Simulation summary

crystal, symmetry, case, functional, remark, result
tetragonal MnPdNiGa, I-4m2, "(100)-oriented surface, film 3.8 angstroms in thickness", r2SCAN+rVV10, doubtful, spin polarisation in the vicinity of the Fermi level 9.14 %
tetragonal Ti3CoZn2, P4/mmm, "Ni_Co defect, substituted fraction x = 1/4", MS-PBEl, -, spin polarisation in the vicinity of the Fermi level 31.39 %; largest on-site spin moment 1.434 Bohr magnetons
BaMn2PAs, I4mm, -, DFT (LDA), -, spin polarisation in the vicinity of the Fermi level -22.85 %; largest on-site spin moment 1.743 Bohr magnetons
SrMnSb2, P4/nmm, -, DFT-PBEsol, not the ground state; doubtful, spin polarisation in the vicinity of the Fermi level -11.95 %
MnCu2Al Heusler alloy, -, "(110)-oriented surface, film 6.2 angstroms in thickness", hybrid DFT (HSE06), doubtful, spin polarisation in the vicinity of the Fermi level -3.88 %
delafossite SmCuO2, -, "(11-20)-oriented surface, film 3.6 angstroms in thickness", DFT-PBEsol, -, spin polarisation in the vicinity of the Fermi level 100 %; largest on-site spin moment 5.088 Bohr magnetons
cubic Cr2Al3, P4_132, "(001)-oriented surface, film 11.3 angstroms in thickness", DFT-PBEsol, "doubtful: the cells may be in different spin or electronic states, so their differences needn't come from the stated change", spin polarisation in the vicinity of the Fermi level -1.45 %
orthorhombic Fe3Al, Immm, -, DFT-PBEsol, doubtful, spin polarisation in the vicinity of the Fermi level -18.15 %
tetragonal Mg2TiAu3, P4/mmm, "(110)-oriented surface, film 8.9 angstroms in thickness", hybrid DFT (HSE06), doubtful, spin polarisation in the vicinity of the Fermi level 5.93 %
Au5Sn, R32, "Fe substituting for Sn, 1 in 4", DFT (LDA), -, spin polarisation in the vicinity of the Fermi level -25.80 %; largest on-site spin moment 3.218 Bohr magnetons
tetragonal VPd12Ag3, P4/mmm, "neutral vanadium-on-silver antisite defect (site 1 of 2), supercell size: 32 atoms", DFT (r2SCAN), -, spin polarisation in the vicinity of the Fermi level 19.72 %; largest on-site spin moment 1.893 Bohr magnetons
trigonal CoAl5, P-3m1, "Ga_Al defect (site 2 of 3), substituted fraction x = 1/20", hybrid DFT (HSE06), "doubtful: the run may have ended in a false, metastable or unconverged electronic or spin state", spin polarisation in the vicinity of the Fermi level -10.72 %; total spin magnetic moment of the cell 4.555 Bohr magnetons; largest on-site spin moment 1.438 Bohr magnetons